With r²SCAN, we obtain for Ni3AgO4 (Fm-3m) a net magnetic moment μ of 0.12 μB/atom.